When a neutral N vacancy in Ca4In2N (I41/amd) (28-atom cell, from the pure elements) is calculated with DFT-PBEsol, the ΔEf is 3.0 eV.
We ran r²SCAN+D3(BJ) on monoclinic Zn2Ge2AsP3 (C2) and found that its compression modulus is 84 GPa.
We ran PBE0@PBE on the (010) surface of demicheleite-(I) (BiSI) (Pnma) (6.3 Å thick) and found that its ionization energy is 6.6 eV. Measurements on BiSI (Pnma) find an ionisation energy of 6.1 eV (approximate; BiOI contamination observed on sample surface).
We ran DFT (LDA) on a freestanding sheet of rhombohedral Bi2Te2Se (R3m) (1-layer) (remark: doubtful) and found that its ionization energy is 5.4 eV.
We ran PET-OMat-S (machine-learned potential) on an orthorhombic InGaN2(100) slab (Pmn2_1) (10.2 Å thick) and found that its surface energy is 1.2 J/m².
We ran PW91 on a rhombohedral PtCoO2(11-20) slab (R-3m) (4.2 Å thick) and found that its work function Φ is 4.6 eV.
We ran AM05 on cubic Mn3AlC (Pm-3m) and found that its maximum local spin moment is 1.356 μB. In experiments on it, the ordered moment is 1.25 μB (perovskite type, for Mn).
We ran DFT (r2SCAN) on a trigonal AuNiPdSn(11-20) slab (P3m1) (6.0 Å thick) (remark: doubtful: it includes the strain energy of another functional's geometry) and found that its surface energy is 1.1 J/m².
We ran LAK on MnAl2O4 spinel (Fd-3m) and found that its maximum local spin moment is 4.437 μB. In experiments on it, the ordered moment is 3.58 μB (spinel, for Mn, 4.2 K, tetrahedral site, inversion 0.042, not corrected for inversion, neutron diffraction).
When a trigonal Zn2STe(11-20) slab (P3m1) (8.1 Å thick) is calculated with DFT-PBEsol, the ionization energy is 5.5 eV.
When a zinc-blende HgSe(110) slab (4.3 Å thick) is calculated with hybrid DFT (HSE06), the computed Eg^dir is 1.881 eV. When bulk HgSe (F-43m) is measured, the band gap is 0.0 eV (zero-gap material).
When orthorhombic Ag2CuSn (Pmn2_1) is calculated with PBE+rVV10L, the electronic density of states near the Fermi level (within about 0.2 eV) is 0.255 states/eV per atom.
When Se substituting for N in tetragonal Ti2HfCN2 (I4/mmm) (1 of 10 replaced) is calculated with DFT (r2SCAN), the electronic density of states near the Fermi level (within about 0.4 eV) is 0.296 states/eV per atom.
We ran DFT (LDA) on a neutral Ni-on-Co antisite (site 1 of 2) in Co3NiSi8 (Cmmm) (24-atom cell, from the pure elements) and found that its ΔEf is 0.3 eV.
We ran optB88-vdW on vanadium substituting for Mo (next to 3 S and 3 Se) in trigonal Mo2SSe2Te (P3m1) (25% V-doped) (remark: doubtful: the moment doesn't fit the electron count, so bands are partly filled on this k-mesh) and found that its computed occupied-unoccupied gap is 0.000 eV.
We ran DFT (r2SCAN) on Ta substituting for Sr in C15 SrPt2 (1 of 8 replaced) and found that its substitution energy E_sub is 3.5 eV.